{"formula": "gas-phase protolysis ScCp3 + CH3OH → Sc(CH3O)Cp2 + CpH", "xc": "PW6B95-D3(BJ)//ωB97X-D3(BJ)", "remark": "the same calculation in ωB97M-V missed its lab check on activation energies", "enthalpy of the singlet transition state relative to the separated reactants at 298 K [kJ/mol]": -17.1}
{"formula": "gas-phase abstraction reaction Al(CH3CH(CH3)O)(CH3)2 + H → Al(CH3C(CH3)O)(CH3)2 + H2", "xc": "CCSD(T)//ωB97X-D3(BJ)", "remark": "the same calculation in ωB97M-V missed its lab check on activation energies", "activation enthalpy at 298 K relative to the separated reactants on the doublet surface [kJ/mol]": 20.1}
{"formula": "exchange reaction Al(C2H5)3(g) + SiCl(CH3)3(g) → Al(C2H5)2Cl(g) + Si(CH2CH3)(CH3)3(g)", "xc": "PW6B95-D3(BJ)//ωB97X-D3(BJ)", "remark": "not checked against measurements", "enthalpy of the singlet transition state relative to the separated reactants at 298 K [kJ/mol]": 68.9}
{"formula": "the gas-phase protolysis Cu(P(CH3)3)(acac) + HCl → Cu(P(CH3)3)Cl + Hacac", "case": "Hacac: acetylacetone (enol), acac: acetylacetonate", "xc": "r2SCAN-D4//ωB97X-D3(BJ)", "remark": "the same calculation in ωB97M-V missed its lab check on activation energies", "enthalpy of the singlet transition state relative to the separated reactants at 298 K [kJ/mol]": -30.0}
{"formula": "gas-phase abstraction Cu(iPr-amd) + O → Cu(CH3CH(CH2)NC(CH3)NCH(CH3)CH3) + OH", "case": "iPr-amd: N,N'-diisopropylacetamidinate", "xc": "PBE0-D3(BJ)//ωB97X-D3(BJ)", "remark": "the same calculation in ωB97M-V missed its lab check on activation energies; the saddle lies below the separated products", "activation enthalpy at 298 K relative to the separated reactants on the triplet surface [kJ/mol]": -214.3}
{"formula": "protolytic elimination of HCl from W(NH2)Cl4 + NH3 to form W(NH2)2Cl3 in the gas phase", "xc": "ωB97M-V//ωB97X-D3(BJ)", "remark": "this method missed its lab check on activation energies; strong spin-orbit coupling is left out", "activation enthalpy at 298 K relative to the separated reactants on the doublet surface [kJ/mol]": 20.2}
{"formula": "gas-phase protolysis WH2Cp2 + (CH3)3CNH2 → WH((CH3)3CNH)Cp2 + H2", "xc": "PW6B95-D3(BJ)//ωB97X-D3(BJ)", "remark": "the same calculation in ωB97M-V missed its lab check on activation energies", "enthalpy of the singlet transition state relative to the separated reactants at 298 K [kJ/mol]": 264.3}
{"formula": "gas-phase protolysis Ru(CH2CHCH2)2(cod) + CH3OH → Ru(CH2CHCH2)(CH3O)(cod) + CH3CHCH2", "case": "cod: 1,5-cyclooctadiene", "xc": "PBE0-D3(BJ)//ωB97X-D3(BJ)", "remark": "the same calculation in ωB97M-V missed its lab check on activation energies", "enthalpy of the singlet transition state relative to the separated reactants at 298 K [kJ/mol]": 79.3}
{"formula": "gas-phase abstraction Sc(acac)3 + CH3 → Sc(CH3C(O)CHC(CH2)O)(acac)2 + CH4", "case": "acac: acetylacetonate", "xc": "PW6B95-D3(BJ)//ωB97X-D3(BJ)", "remark": "the same calculation in ωB97M-V missed its lab check on activation energies", "activation enthalpy at 298 K relative to the separated reactants on the doublet surface [kJ/mol]": 26.5}
{"formula": "protolytic elimination of HF from WO(NH2)3F + NH3 to form WO(NH2)4 in the gas phase", "xc": "PW6B95-D3(BJ)//ωB97X-D3(BJ)", "remark": "the same calculation in ωB97M-V missed its lab check on activation energies; the saddle lies below the separated products", "enthalpy of the singlet transition state relative to the separated reactants at 298 K [kJ/mol]": 75.5}
{"formula": "protolytic elimination of HF from MoCl2F4 + HCl to form MoCl3F3 in the gas phase", "xc": "ωB97M-V//ωB97X-D3(BJ)", "remark": "this method missed its lab check on activation energies", "enthalpy of the singlet transition state relative to the separated reactants at 298 K [kJ/mol]": 81.4}
{"formula": "protolytic elimination of HCl from MoO(CH3O)2Cl2 + CH3OH to form MoO(CH3O)3Cl in the gas phase", "xc": "PW6B95-D3(BJ)//ωB97X-D3(BJ)", "remark": "the same calculation in ωB97M-V missed its lab check on activation energies; the saddle lies below the separated products", "enthalpy of the singlet transition state relative to the separated reactants at 298 K [kJ/mol]": 1.2}
{"formula": "the gas-phase protolysis Ti(CH3)2Cp2 + HCOOH → Ti(HCOO)(CH3)2Cp + CpH", "xc": "r2SCAN-D4//ωB97X-D3(BJ)", "remark": "the same calculation in ωB97M-V missed its lab check on activation energies; part of the path wasn't followed, so the barrier may be higher", "enthalpy of the singlet transition state relative to the separated reactants at 298 K [kJ/mol]": 67.8}
{"formula": "protolytic elimination of HCl from SiHCl3 + CH3CH2OH to form SiHCl2OCH2CH3 in the gas phase", "xc": "ωB97M-V//ωB97X-D3(BJ)", "remark": "this method missed its lab check on activation energies; part of the path wasn't followed, so the barrier may be higher", "enthalpy of the singlet transition state relative to the separated reactants at 298 K [kJ/mol]": 40.2}
{"formula": "the gas-phase insertion Ti(CH3)Cl3 + SiF2 → Ti(SiF2CH3)Cl3", "xc": "PW6B95-D3(BJ)//ωB97X-D3(BJ)", "remark": "the same calculation in ωB97M-V missed its lab check on activation energies", "enthalpy of the singlet transition state relative to the separated reactants at 298 K [kJ/mol]": 4.4}
{"formula": "the gas-phase protolysis SiH2IN(CH3)2 + HI → SiHI2N(CH3)2 + H2", "xc": "r2SCAN-D4//ωB97X-D3(BJ)", "remark": "the same calculation in ωB97M-V missed its lab check on activation energies", "enthalpy of the singlet transition state relative to the separated reactants at 298 K [kJ/mol]": 110.5}
{"formula": "protolytic elimination of HF from WOCl3F + HCl to form WOCl4 in the gas phase", "xc": "CCSD(T)//ωB97X-D3(BJ)", "remark": "the same calculation in ωB97M-V missed its lab check on activation energies; its basis overbinds saddles with such heavy atoms, so the barrier is probably too low", "enthalpy of the singlet transition state relative to the separated reactants at 298 K [kJ/mol]": 42.3}
{"formula": "gas-phase protolysis Ru(Me-amd)2(CO)2 + H2O2 → Ru(Me-amd)(OOH)(CO)2 + HMe-amd", "case": "HMe-amd: N,N'-dimethylacetamidine, Me-amd: N,N'-dimethylacetamidinate", "xc": "ωB97M-V//ωB97X-D3(BJ)", "remark": "this method missed its lab check on activation energies; the saddle lies below the separated products", "enthalpy of the singlet transition state relative to the separated reactants at 298 K [kJ/mol]": 21.2}
{"formula": "the gas-phase protolysis SnHCl3 + H2 → SnH2Cl2 + HCl", "xc": "PBE0-D3(BJ)//ωB97X-D3(BJ)", "remark": "the same calculation in ωB97M-V missed its lab check on activation energies", "enthalpy of the singlet transition state relative to the separated reactants at 298 K [kJ/mol]": 169.3}
{"formula": "the gas-phase reaction Mo(N(CH3)2)4 + cyclo[NHSiH2NHSiH2] → Mo(cyclo[NSiH2NHSiH2])(N(CH3)2)3 + HN(CH3)2", "case": "second reactant: a molecular model of a silazane ring of two Si; surface modeled: silicon nitride", "xc": "PW6B95-D3(BJ)//ωB97X-D3(BJ)", "remark": "not checked against measurements; a structure keeps a stray imaginary mode", "enthalpy of the singlet transition state relative to the separated reactants at 298 K [kJ/mol]": 41.3}
{"formula": "protolytic elimination of HF from WClF5 + HCl to form WCl2F4 in the gas phase", "xc": "r2SCAN-D4//ωB97X-D3(BJ)", "remark": "the same calculation in ωB97M-V missed its lab check on activation energies", "enthalpy of the singlet transition state relative to the separated reactants at 298 K [kJ/mol]": 89.8}
{"formula": "the gas-phase oxidative addition Rh(EtCp) + CH3OH → RhH(CH3O)(EtCp)", "xc": "r2SCAN-D4//ωB97X-D3(BJ)", "remark": "the same calculation in ωB97M-V missed its lab check on activation energies", "enthalpy of the singlet transition state relative to the separated reactants at 298 K [kJ/mol]": -48.7}
{"formula": "gas-phase exchange SiH2(CH3)(N(CH3)2) + AlH3 = SiH3N(CH3)2 + AlH2(CH3)", "xc": "PW6B95-D3(BJ)//ωB97X-D3(BJ)", "remark": "not checked against measurements", "enthalpy of the singlet transition state relative to the separated reactants at 298 K [kJ/mol]": 42.3}
{"formula": "the gas-phase ligand exchange WO2Cl2 + SiF4 → WO2ClF + SiClF3", "xc": "PBE0-D3(BJ)//ωB97X-D3(BJ)", "remark": "not checked against measurements", "enthalpy of the singlet transition state relative to the separated reactants at 298 K [kJ/mol]": 102.2}
{"formula": "gas-phase reaction Sb(N(CH3)2)3 + H → Sb(CH3NCH2)(N(CH3)2)2 + H2", "xc": "PBE0-D3(BJ)//ωB97X-D3(BJ)", "remark": "the same calculation in ωB97M-V missed its lab check on activation energies", "activation enthalpy at 298 K relative to the separated reactants on the doublet surface [kJ/mol]": -5.8}
{"formula": "formation of W(CH2)(CH3)5 and H2O from W(CH3)6 and OH via gas-phase abstraction", "xc": "ωB97M-V//ωB97X-D3(BJ)", "remark": "this method missed its lab check on activation energies", "activation enthalpy at 298 K relative to the separated reactants on the doublet surface [kJ/mol]": -8.6}